Calculated properties

Hf1 O4 Sn1 (space group No. 47) was studied in r2SCAN meta-GGA, where its lattice thermal conductivity along a at 300 K by the Boltzmann equation in r2SCAN equals 22.95 W/(m K), its lattice thermal conductivity along b at 300 K by the Boltzmann equation in r2SCAN equals 20.50 W/(m K), its lattice thermal conductivity along c at 300 K by the Boltzmann equation in r2SCAN equals 37.20 W/(m K), its free path beyond which half of the heat is carried at 300 K by the Boltzmann equation in r2SCAN equals 53.1 nm, its mean lattice thermal conductivity with one isotope of each element at 300 K by the Boltzmann equation in r2SCAN equals 27.45 W/(m K) and its share of the heat-carrying phonons' scattering that is by four-phonon collisions at 300 K by the Boltzmann equation in r2SCAN equals 4.4 %.
copper antimony ditelluride (space group No. 12) was studied in r2SCAN+rVV10, where its lattice thermal conductivity along a at 300 K by the Boltzmann equation in r2SCAN equals 1.33 W/(m K), its lattice thermal conductivity along b at 300 K by the Boltzmann equation in r2SCAN equals 1.74 W/(m K), its lattice thermal conductivity along c at 300 K by the Boltzmann equation in r2SCAN equals 0.56 W/(m K), its free path beyond which half of the heat is carried at 300 K by the Boltzmann equation in r2SCAN equals 14.5 nm, its mean lattice thermal conductivity with one isotope of each element at 300 K by the Boltzmann equation in r2SCAN equals 1.21 W/(m K) and its share of the heat-carrying phonons' scattering that is by four-phonon collisions at 300 K by the Boltzmann equation in r2SCAN equals 9.4 %. In experiments on CuSbTe2 (phase not stated), the thermal conductivity is 1.34 W/(m K).
vanadium pentoxide (space group No. 62) was studied in r2SCAN+rVV10, where its lattice thermal conductivity along a at 300 K by the Boltzmann equation in r2SCAN equals 2.71 W/(m K), its lattice thermal conductivity along b at 300 K by the Boltzmann equation in r2SCAN equals 7.51 W/(m K), its lattice thermal conductivity along c at 300 K by the Boltzmann equation in r2SCAN equals 1.60 W/(m K), its free path beyond which half of the heat is carried at 300 K by the Boltzmann equation in r2SCAN equals 8.6 nm, its mean lattice thermal conductivity with one isotope of each element at 300 K by the Boltzmann equation in r2SCAN equals 3.95 W/(m K) and its share of the heat-carrying phonons' scattering that is by four-phonon collisions at 300 K by the Boltzmann equation in r2SCAN equals 18.9 %. As measured, V2O5 (Pmmn) has a thermal conductivity of 4.4 W/(m K) (298 K).
Cd1 Mg30 O32 Zn1 (space group No. 123) was studied in r2SCAN meta-GGA, where its lattice thermal conductivity along a at 300 K by the Boltzmann equation in r2SCAN equals 21.59 W/(m K), its lattice thermal conductivity along b at 300 K by the Boltzmann equation in r2SCAN equals 21.59 W/(m K), its lattice thermal conductivity along c at 300 K by the Boltzmann equation in r2SCAN equals 20.50 W/(m K), its free path beyond which half of the heat is carried at 300 K by the Boltzmann equation in r2SCAN equals 310.5 nm, its mean lattice thermal conductivity with one isotope of each element at 300 K by the Boltzmann equation in r2SCAN equals 22.03 W/(m K) and its share of the heat-carrying phonons' scattering that is by four-phonon collisions at 300 K by the Boltzmann equation in r2SCAN equals 3.8 %.